Calculated properties

Task: estimate the transition-state theory on PBEsol result for a single adsorbed Rh atom on Rh(111) surface-alloyed with Cr to 25% of the top layer (remark: not checked against measurements; the added element's arrangement is assumed).
Answer: k_hop per path along the easiest direction (T = 25 °C) 0.041 s⁻¹, k_hop per path along the easiest direction (T = 100 °C) 23 s⁻¹, k_hop per path along the easiest direction (T = 250 °C) 32000 s⁻¹ and k_hop per path along the easiest direction (T = 400 °C) 1.8e+06 s⁻¹

Q: What does transition-state theory on PBEsol with r2SCAN+rVV10's prefactor give for a single Cu adatom on one layer of pseudomorphic Mo on Ru(0001) (remark: not checked against measurements; the added element's arrangement is assumed)?
A: The k_hop per path along the easiest direction (T = 25 °C) is 5.4e+10 s⁻¹.

Q: What does transition-state theory on r2SCAN+rVV10 with RPBE's prefactor give for a single Mo adatom on Co(0001) with 0.25 ML Ti substituted into the top layer (remark: not checked against measurements; the added element's arrangement is assumed)?
A: The k_hop per path along the easiest direction (T = 25 °C) is 0.0039 s⁻¹, the k_hop per path along the easiest direction (T = 100 °C) is 4.3 s⁻¹, the k_hop per path along the easiest direction (T = 250 °C) is 12000 s⁻¹ and the k_hop per path along the easiest direction (T = 400 °C) is 1e+06 s⁻¹.

Task: estimate the transition-state theory on PBEsol with r2SCAN+rVV10's prefactor result for a single Cu adatom on Pt(111) (remark: the same calculation in r2SCAN+rVV10 missed its lab check on barriers).
Answer: k_hop per path along the easiest direction (T = 25 °C) 1.4e+09 s⁻¹, k_hop per path along the easiest direction (T = 100 °C) 6.2e+09 s⁻¹, k_hop per path along the easiest direction (T = 250 °C) 3.5e+10 s⁻¹ and k_hop per path along the easiest direction (T = 400 °C) 9.1e+10 s⁻¹

Q: What does transition-state theory on RPBE with PBEsol's prefactor give for an individual ruthenium adatom on a two-monolayer pseudomorphic cobalt film on Cu(100) (remark: not checked against measurements; the added element's arrangement is assumed)?
A: The k_hop per path along the easiest direction (T = 25 °C) is 0.0056 s⁻¹, the k_hop per path along the easiest direction (T = 100 °C) is 5.2 s⁻¹, the k_hop per path along the easiest direction (T = 250 °C) is 12000 s⁻¹ and the k_hop per path along the easiest direction (T = 400 °C) is 910000 s⁻¹.

Task: estimate the transition-state theory on RPBE with r2SCAN+rVV10's prefactor result for an isolated Mo adatom on a monolayer of Ag grown pseudomorphically on Mo(110) (remark: not checked against measurements; the clean slab's structure differs between functionals; the added element's arrangement is assumed).
Answer: k_hop per path along the easiest direction (T = 25 °C) 2.1e+09 s⁻¹, k_hop per path along the easiest direction (T = 100 °C) 8.1e+09 s⁻¹ and k_hop per path along the easiest direction (T = 250 °C) 3.8e+10 s⁻¹

Task: estimate the transition-state theory on PBEsol with r2SCAN+rVV10's prefactor result for a lone Mo atom adsorbed on Ir(111) with both in-plane lattice constants expanded by 3% (remark: not checked against measurements).
Answer: k_hop per path along the easiest direction (T = 25 °C) 50 s⁻¹, k_hop per path along the easiest direction (T = 100 °C) 7500 s⁻¹, k_hop per path along the easiest direction (T = 250 °C) 2.3e+06 s⁻¹ and k_hop per path along the easiest direction (T = 400 °C) 5.6e+07 s⁻¹

Q: What does transition-state theory on RPBE with r2SCAN+rVV10's prefactor give for a lone W ad-atom on Ag(111) (remark: the same calculation in r2SCAN+rVV10 missed its lab check on barriers; only a scale, as the barrier is under 3 kT)?
A: The k_hop per path along the easiest direction (T = 25 °C) is 3.8e+11 s⁻¹, the k_hop per path along the easiest direction (T = 100 °C) is 4.7e+11 s⁻¹, the k_hop per path along the easiest direction (T = 250 °C) is 5.9e+11 s⁻¹ and the k_hop per path along the easiest direction (T = 400 °C) is 6.7e+11 s⁻¹.

Task: estimate the transition-state theory on PBEsol with r2SCAN+rVV10's prefactor result for a single Ru adatom on Ta(110) with Ir in a quarter of its top layer (remark: not checked against measurements; the added element's arrangement is assumed).
Answer: k_hop per path along the easiest direction (T = 25 °C) 0.0011 s⁻¹, k_hop per path along the easiest direction (T = 100 °C) 1.4 s⁻¹, k_hop per path along the easiest direction (T = 250 °C) 4700 s⁻¹ and k_hop per path along the easiest direction (T = 400 °C) 420000 s⁻¹

Task: estimate the transition-state theory on rev-vdW-DF2 with r2SCAN+rVV10's prefactor result for a single Cr atom adsorbed on Si(111) with a monolayer of H (one atop each top-layer Si atom) (remark: the same calculation in r2SCAN+rVV10 missed its lab check on barriers).
Answer: k_hop per path along the easiest direction (T = 25 °C) 5.7e+08 s⁻¹, k_hop per path along the easiest direction (T = 100 °C) 3e+09 s⁻¹, k_hop per path along the easiest direction (T = 250 °C) 1.9e+10 s⁻¹ and k_hop per path along the easiest direction (T = 400 °C) 5.5e+10 s⁻¹

Task: estimate the transition-state theory on RPBE with PBEsol's prefactor result for a single Mo adatom on W(110) with Mn in a quarter of its top layer (remark: not checked against measurements; the added element's arrangement is assumed).
Answer: k_hop per path along the easiest direction (T = 25 °C) 2e-05 s⁻¹, k_hop per path along the easiest direction (T = 100 °C) 0.055 s⁻¹, k_hop per path along the easiest direction (T = 250 °C) 440 s⁻¹ and k_hop per path along the easiest direction (T = 400 °C) 65000 s⁻¹

Q: What does transition-state theory on HSE06//r2SCAN+rVV10 with r2SCAN+rVV10's prefactor give for a Rh monomer on bare MgO(100) (remark: the same calculation in r2SCAN+rVV10 missed its lab check on barriers)?
A: The k_hop per path along the easiest direction (T = 25 °C) is 5.1e+09 s⁻¹ and the k_hop per path along the easiest direction (T = 100 °C) is 1.4e+10 s⁻¹.

Q: What does transition-state theory on PBEsol with r2SCAN+rVV10's prefactor give for a single Ru adatom on one-layer WS2 (remark: the same calculation in r2SCAN+rVV10 missed its lab check on barriers)?
A: The k_hop per path along the easiest direction (T = 25 °C) is 2.8e-08 s⁻¹, the k_hop per path along the easiest direction (T = 100 °C) is 0.00044 s⁻¹, the k_hop per path along the easiest direction (T = 250 °C) is 27 s⁻¹ and the k_hop per path along the easiest direction (T = 400 °C) is 13000 s⁻¹.